Simulation summary

Compound; Space group; Theory; Remark; Result
monoclinic aluminium niobate; -; r²SCAN; -; "electron self-trapping energy 0.38 eV; electron polaron level below the CBM 1.21 eV; depth of the small electron polaron state localised on niobium 1.21 eV"
Al3 Nb1 O12 P2; #13; r²SCAN; -; "electron self-trapping energy 1.16 eV; electron polaron level below the CBM 2.41 eV; depth of the small electron polaron state localised on niobium 2.41 eV"
NaSrPaZrO6; P21; r²SCAN; -; "electron self-trapping energy 0.96 eV; electron polaron level below the CBM 1.90 eV; electron self-trapping energy at a metal or metalloid site 0.96 eV"
CuTaO3; R-3c; r²SCAN; no self-trapped carrier was found; electron self-trapping energy 0.00 eV
Cs2 F9 Na1 O3 Rb2 Sn1 W1; #160; r²SCAN; -; "electron self-trapping energy 1.68 eV; electron polaron level below the CBM 3.80 eV; electron self-trapping energy at a metal or metalloid site 1.68 eV"
TlLa3O6; R-3; r²SCAN; -; "electron self-trapping energy 0.88 eV; electron polaron level below the CBM 2.08 eV; electron self-trapping energy at a metal or metalloid site 0.88 eV"
Ta2O5; Fm-3m; r²SCAN; -; "electron self-trapping energy 0.22 eV; electron polaron level below the CBM 0.72 eV; electron self-trapping energy at a metal or metalloid site 0.22 eV"
Ge1 In1 O10 Ti1 Tl3; #31; r²SCAN; no self-trapped carrier was found; electron self-trapping energy 0.00 eV